Computed values

formula; space group; case; functional; remark; result
tetragonal Ti₆ZnSn; P4/mmm, no. 123; -1.5% biaxial strain in the (001) plane; DFT (PBEsol); doubtful: the average over energy may be far from the value at the Fermi level itself, and can even change the other way; density of states within about 0.2 eV of the Fermi level 1.002 states/eV per atom
MnPt2Ni3; Pmmm; -; TM; -; net moment 1.0 μB/atom
monoclinic In₃Ga₂AlP₆; Pm, no. 6; -; GLLB-SC; -; hole mass (harmonic mean over directions) 0.279 m_e
V8Ni; I4/mmm; -; BLYP; -; density of states within about 0.2 eV of the Fermi level 1.062 states/eV per atom